With HSE06 hybrid DFT, we obtain for ScIn3O6 (space group R3) (using the In3GaO6 cell parameters) a calculated band gap of 4.00 eV.
With r2SCAN meta-GGA, we obtain for Ag2PdSn (space group Pm) (-1.5% biaxial strain in the (100) plane) a calculated band gap of 0.00 eV.
Calculations on HgAu2GeS4 (space group I-42m) with DFT (PBEsol) yield an energy of formation of -0.09 eV per atom.
Calculations on Al5CuAu4 (space group P-6m2) with DFT-LDA yield an energy of formation of -0.22 eV per atom.
Calculations on TiLaAgO4 (space group I4mm) with DFT (PBEsol) yield a density of 6.652 g/cm³, a mean distance to the nearest neighbour of 2.046 Å, a lattice constant a of 3.736 Å, a lattice constant c of 12.83 Å and a mean distance from the Ag site to its 9 nearest neighbours of 2.708 Å.
With DFT (PBEsol), we obtain for Zn2Ni7CoLa2 (space group P-6m2) ((0001) in-plane biaxial strain of +3%, no out-of-plane cell relaxation) a mean distance to the nearest neighbour of 2.528 Å, a shortest distance from Zn to its first shell of neighbours of 2.471 Å and a longest distance from Zn to its first shell of neighbours of 2.490 Å.
Calculations on W3MoGeSi7 (space group I4mm) (-1.5% biaxial strain in the (110) plane) with DFT (PBE) yield a lattice constant a of 4.568 Å, a lattice constant c of 15.58 Å, a density of 9.365 g/cm³, a mean distance to the nearest neighbour of 2.574 Å, a shortest distance from Si to its first shell of neighbours of 2.553 Å and a longest distance from Si to its first shell of neighbours of 2.658 Å.
Calculations on ZrHfBa2N4 (space group P4mm) with MACE-MPA-0 (machine-learned potential) yield a bulk modulus of 107 GPa.